Task: estimate the r2SCAN molecular dynamics result for the recoil ejection of F from the surface of HF-modified H-Si(111) (originally one H on each top Si, 0.9 HF/nm² added) (PKA: outermost F with 1 F–Si bond to the surface, E<sub>PKA</sub> = 6.616 eV, direction: outward normal, cell: 1.15 nm², temperature: 0 K, one trajectory).
Answer: increase in potential energy at t = 6.88 fs 1.59 eV, increase in potential energy at t = 15.16 fs 3.24 eV, increase in potential energy at t = 24.16 fs 4.27 eV, increase in potential energy at t = 36.16 fs 4.98 eV, increase in potential energy at t = 51.16 fs 5.46 eV and increase in potential energy at t = 67.66 fs 5.64 eV